Computed values

Pu₃FeK₂O₁₂ (space group C2/m) by r2SCAN => electron density of states mass 5.1 m_e, effective density of conduction states at 300 K 2.9e+20 per cm³, distance to the next conduction band of its spin 0.00 eV, distance to the conduction bottom of the other spin 0.10 eV, hole mass 4.9 m_e, hole density of states mass 5.1 m_e
Ba₂N₂S (space group C2/c) by r²SCAN+rVV10 => electrons per atom (filled shells, Ba 5p) 6.0, band centre from the valence band top (filled shells, Ba 5p) -13.31 eV, electrons per atom (filled shells, N 2p) 3.6, band centre from the valence band top (filled shells, N 2p) -5.32 eV, electrons per atom (filled shells, S 3p) 5.3, band centre from the valence band top (filled shells, S 3p) -2.46 eV
Ga₃IrBa (space group Pm3̄m) by r2SCAN => mean Bader basin volume (Ba) 28.1 Å³, mean Bader basin volume (Ir) 24.6 Å³, mean Bader basin volume (Ga) 20.4 Å³
Ru₂Sr₂As₂N (space group C2/m) by r2SCAN => mean interband ε2 from 800 to 2500 nm 21
ScCo12B6 (space group R-3m) by r2SCAN => volume 10 Å³/atom
Mg2TiTaN4 (space group P2/m) by r2SCAN => colour CIELAB (L*) 54, colour CIELAB (a*) -4, colour CIELAB (b*) -16, colour CIELAB (C*) 17
AlZn₇ (space group I4/mmm) by r2SCAN => density 6.89 g/cm³
MoGd₂O₆ (space group I4̄2m) by r2SCAN => nearest neighbours (Mo–O) 1.76 Å, nearest neighbours (Gd–O) 2.31 Å
In₂Mg₄La (space group P4₂/mnm) by r2SCAN (remark: elastically unstable) => density 4.35 g/cm³
AuTi₂ScN (space group P4/mmm) by r2SCAN => states at the Fermi level 0.28 per eV per atom
GaSb (space group R3̄m) by r²SCAN+rVV10 => energy above hull 84 meV/atom, cohesive energy 3.04 eV/atom, density 5.55 g/cm³, formation energy with spin-orbit coupling -0.122 eV/atom; vs observed: GaSb (F-43m): density 5.61 g/cm³ (300 K); GaSb (zinc blende, F-43m): cohesive energy 580 kJ/mol; GaSb (zincblende, F-43m): formation enthalpy -44 kJ/mol (298 K)
LaScMg6 (space group P4/mmm) by r2SCAN (remark: metallic, and in good metals electrons carry most of the heat) => electronic thermal conductivity by Wiedemann Franz at 300 K 35 W/(m K), bulk over shear modulus 1.40, longitudinal sound speed 5.35 km/s, transverse sound speed 3.24 km/s, mean sound speed 3.58 km/s, Debye temperature 367 K, minimum lattice thermal conductivity 0.78 W/(m K)